orthorhombic BiSbIn2O6 (No. 31), -1% uniaxial deformation along [001] by r2SCAN => longest distance from Bi to its first shell of neighbours 2.217 Å, mean transverse strain 0.333 %
tetragonal Au2AgPdIn2 (No. 115) by optB88-vdW (remark: doubtful: it includes the strain energy of another functional's geometry) => energy of formation -0.11 eV/atom
InGa2AsNSb (P1) by SevenNet-l3i5 (machine-learned potential) => elastic Debye temperature 212.3 K
cubic Sr3CaS4 (No. 221) by SevenNet-l3i5+D3(BJ) (machine-learned potential) => energy of formation -2.30 eV/atom
rhombohedral Pb4SSe2Te (No. 160) by PBE0 (remark: without LO-TO splitting) => top optical phonon 201 cm-1
orthorhombic Ni2PdS4 (No. 65), at a pressure of 12 GPa by HSE06 => volume 13.9 Å³/atom
cubic TiPt2In (No. 225) by LDA => theoretical band gap 0.00 eV
rhombohedral BaCu2In (No. 166), cell parameters taken from BaPt2In by r2SCAN => mean distance to the nearest neighbour 2.805 Å, mean distance from the Cu site to its 10 nearest neighbours 3.039 Å
Nb3Ru (Immm) by r2SCAN => density of states within about 0.2 eV of the Fermi level 0.584 states/eV per atom, mean Fermi velocity 5.568 10⁵ m/s
trigonal BeZn5Te6 (No. 156) by PBEsol => theoretical smallest direct gap 1.446 eV
wurtzite mercury sulfide by vdW-DF-C09 => energy relative to the zinc blende structure 0.94 meV/atom
rhombohedral In4GaP3As2 (No. 160), +3% strain along [11-20], no Poisson relaxation by r2SCAN => theoretical smallest direct gap 0.171 eV
orthorhombic ScZnRhO4 (No. 74) by r2SCAN+D3(BJ) => energy of formation -2.20 eV/atom
tetragonal Ga2GeTe (No. 122) by PBEsol => bulk modulus 52 GPa
tetragonal copper aluminum disulfide (No. 84) by PET-OMAD-S (machine-learned potential) => energy of formation -0.67 eV/atom
tetragonal SrAg2SiSe4 (No. 121), cell parameters taken from BaAg2SiSe4 by HSE06 => theoretical smallest direct gap 2.037 eV